cubic SrSnO3 (Pm-3m)
functional: r2SCAN meta-GGA
modulus of rigidity: 102 GPa
Young's modulus (Y): 254 GPa